Calculated properties

| crystal | symmetry | method | remark | result |
|---|---|---|---|---|
| ε-Cu3Sn(010) slab | Cmcm, orthorhombic | r2SCAN | - | E_vac − EF 4.55 eV |
| Lu3TaO7 | P21/c | r2SCAN | - | bulk modulus K 167 GPa |
| Ba3GeO | Im-3 | r2SCAN+rVV10 | - | net magnetization 0.00 μB/atom |
| rhombohedral ZnMnO3 | R-3, rhombohedral | r2SCAN | - | crystallographic density Dx 5.75 g/cm3; energy above the lowest-energy combination of other phases 8 meV per atom; atomization energy per atom 4.53 eV atom⁻¹ |
| monoclinic BaGa4Se7(012) slab | Pc, monoclinic | r2SCAN+rVV10 | perhaps lowered by a distortion | surface formation energy 0.54 J m-2 |
| hexagonal Hf3Te4 | P63/m, hexagonal | r2SCAN+rVV10 | - | ΔHf -0.87 eV atom⁻¹ |
| KNaLaTaO5 | P4/nmm | r2SCAN | - | computed band gap Eg 4.12 eV |
| triclinic Au8GeAs15 | P1, triclinic | r2SCAN | - | crystallographic density Dx 8.49 g/cm3; energy above the lowest-energy combination of other phases 44 meV per atom; atomization energy per atom 3.10 eV atom⁻¹; density of states at the Fermi energy 0.26 per eV per atom |